formula  symmetry  method  calculated smallest valence-to-conduction band separation at the same k-point [eV]
K2TeI4  P4/mmm  HSE06  1.54
Na2(N3)Cl  R-3m  HSE06  5.78